DFT results

According to Stillinger-Weber (force field), monoclinic ordered Cd0.4Zn0.6S0.2Se0.8 (space group C2) has a bulk modulus of 65 GPa.

According to PET-OMAD-S (machine-learned potential), hexagonal V4C2PS (space group P-6m2) has a bulk modulus of 212 GPa.

At the SevenNet-l3i5+D3(BJ) (machine-learned potential) level, Al2S2Te (space group C2/m) shows a bulk modulus of 30 GPa.

At the MACE-MPA-0+D3(BJ) (machine-learned potential) level, monoclinic ordered In0.25Al0.25Ga0.5P0.75Sb0.25 (space group Pm) shows a bulk modulus of 75 GPa.

At the DFT-LDA level, Sn2GeSe4 (space group C2/m) shows a bulk modulus of 51 GPa.

According to r2SCAN meta-GGA, Mg2FeGa3 (space group P63/mmc) (remark: doubtful) has a bulk modulus of 75 GPa.

At the EAM (force field) level, orthorhombic Ta2TiW3Mo10 (space group Pmmm) shows a bulk modulus of 263 GPa.

According to WC, cubic LiScPdGe (space group F-43m) has a bulk modulus of 109 GPa.